First-principles data

We ran r²SCAN on indium aluminum arsenide (In₆AlAs₇) (space group R3, no. 146) and found that its electronic contribution to the dielectric constant from r2SCAN is 11.77. We ran HSE on Mg6PtO8 (space group Cmcm) and found that its E_form is -2.4 eV/atom.